{"compound": "lutetium niobium silicide LuNbSi₂", "space_group": "Pmc2₁", "method": "DFT-PBEsol", "density of states N(E) averaged over approximately EF ± 0.2 eV [states/eV per atom]": 0.265}
{"compound": "Zr₂CN", "space_group": "P4/mmm", "method": "DFT-PBE", "density of states N(E) averaged over approximately EF ± 0.2 eV [states/eV per atom]": 0.253, "mean Fermi speed [10⁵ m/s]": 8.037}
{"compound": "niobium dioxide", "space_group": "P4₂/mnm", "system": "lattice parameters set to IrO₂ values", "method": "DFT-PBE", "density of states N(E) averaged over approximately EF ± 0.2 eV [states/eV per atom]": 0.752}
{"compound": "lanthanum ruthenium phosphide LaRu₂P₂", "space_group": "I4/mmm", "method": "DFT (LDA)", "density of states N(E) averaged over approximately EF ± 0.2 eV [states/eV per atom]": 0.502}
{"compound": "AlB₃N₂As₂", "space_group": "Pmm2", "method": "rVV10", "density of states N(E) averaged over approximately EF ± 0.2 eV [states/eV per atom]": 0.233}
{"compound": "V2Se5", "space_group": "I4/mmm", "system": "at 6 GPa", "method": "LAK", "remark": "doubtful: the average over energy may be far from the value at the Fermi level itself, and can even change the other way", "density of states N(E) averaged over approximately EF ± 0.2 eV [states/eV per atom]": 0.551}
{"compound": "Nb-Mo compound NbMo₂", "space_group": "P3̄m1", "method": "DFT-PBEsol", "density of states N(E) averaged over approximately EF ± 0.2 eV [states/eV per atom]": 0.875, "mean Fermi speed [10⁵ m/s]": 5.899}
{"compound": "MgAg5P", "space_group": "P4/mmm", "method": "DFT-PBE", "density of states N(E) averaged over approximately EF ± 0.2 eV [states/eV per atom]": 0.322}